Calculated properties

crystal, symmetry, case, theory, result
CsCa(CO3)F, P-62m, -, r2SCAN meta-GGA, Cs RMS displacement per axis at 0 K 0.043 Å; Ca RMS displacement per axis at 0 K 0.048 Å; C RMS displacement per axis at 0 K 0.054 Å; O RMS displacement per axis at 0 K 0.067 Å; F RMS displacement per axis at 0 K 0.073 Å
zinc oxide, P3m1, holes, HSE06+SOC, thermoelectric power (TEP) at 600 K with doping of 1e+18 per cubic centimetre 744 uV/K; thermoelectric power (TEP) at 600 K with doping of 1e+19 per cubic centimetre 546 uV/K; thermoelectric power (TEP) at 600 K with doping of 1e+20 per cubic centimetre 350 uV/K; thermoelectric power (TEP) at 600 K with doping of 1e+21 per cubic centimetre 166 uV/K
Ca4Bi2Te, I-42d, at 300 K, r2SCAN+rVV10, frequency at which the normalised accumulated lattice thermal conductivity reaches 50% 33 cm⁻¹; frequency at which the normalised accumulated lattice thermal conductivity reaches 90% 67 cm⁻¹
La2TiVS6, P21/c, -, r2SCAN and PBEsol+U, highest polar LO phonon frequency 372 cm⁻¹
Fe3Co3Si2, R3m, -, r2SCAN meta-GGA, Fe RMS displacement per axis at 0 K 0.036 Å; Co RMS displacement per axis at 0 K 0.037 Å; Si RMS displacement per axis at 0 K 0.045 Å
NdP5, P21/m, at 600 K, r2SCAN meta-GGA, "lattice thermal conductivity along the a axis within a single 100 nm grain 1.6 W m-1 K-1; b-axis κ_ph within one 100 nm crystallite 2.9 W m-1 K-1; single-grain lattice thermal conductivity κ_l (c axis, 100 nm grain) 2.2 W m-1 K-1"
PrIr2Ge2, P4/nmm, -, r2SCAN meta-GGA, phonon cut-off frequency ν_max 271 cm⁻¹; arithmetic mean of the phonon frequencies 145 cm⁻¹; Debye temperature from the first moment of the phonon density of states 279 K; maximum phonon gap width Δω_max 18 cm⁻¹; vibrational energy at 0 K 27.0 meV/atom; c_V(298 K) 0.177 J/(g K)
CaW2O6, C2/m, -, r2SCAN+U, avg. on-site spring constant k of Ca 97 N/m; avg. on-site spring constant k of W 559 N/m; avg. on-site spring constant k of O 235 N/m
glaserite-type Rb3NaRu2O8, -, -, HSE06 hybrid DFT, high-frequency dielectric constant ε_∞ 2.85; optical index n 1.69; double refraction 0.032; optical reflectivity at photon energies below E_g 0.065; electronic polarizability volume 22.8 Å³ per formula unit
Sc2SeS2, Immm, at 600 K, r2SCAN meta-GGA, frequency at which the normalised accumulated lattice thermal conductivity reaches 50% 69 cm⁻¹; frequency at which the normalised accumulated lattice thermal conductivity reaches 90% 184 cm⁻¹
BaAu2SiSe3S, P1, n-type conduction, HSE06+SOC, maximum power factor divided by relaxation time at 300 K with a Seebeck coefficient magnitude of at least 100 μV/K 2.3 ×10¹⁰ W/(m K² s); maximum power factor divided by relaxation time at 600 K with a Seebeck coefficient magnitude of at least 100 μV/K 7.9 ×10¹⁰ W/(m K² s); maximum power factor divided by relaxation time at 900 K with a Seebeck coefficient magnitude of at least 100 μV/K 20 ×10¹⁰ W/(m K² s)
KTl4I5, Immm, -, r2SCAN+rVV10, lattice vibrational free energy at 50 K 6 meV/atom; lattice vibrational free energy at 100 K -8 meV/atom; lattice vibrational free energy at 200 K -54 meV/atom; lattice vibrational free energy at 298 K -111 meV/atom; lattice vibrational free energy at 600 K -333 meV/atom; lattice vibrational free energy at 1000 K -687 meV/atom